compound; case; method; remark; initial-state In 1s binding energy relative to the average for indium in the defect-free film [eV]; initial-state In 1s core-level shift (CLS) from the same atom's binding energy in the pristine structure [eV]
amorphous InGaZnO₄ cooled from the melt at 3 K/ps; "In atom (bonded to 6 O; 2.64 Å from the defect) at interstitial H (charge +1; as a hydroxyl; nearest metals Zn at 2.4 Å, Zn at 2.4 Å, In at 2.6 Å, Zn at 2.7 Å and In at 2.9 Å)"; r²SCAN; "not checked against measurements; a learned potential made the glass; without the cell's charged background, about 0.2 eV higher per unit of positive charge; with the core hole its sign may differ"; -0.41; 0.20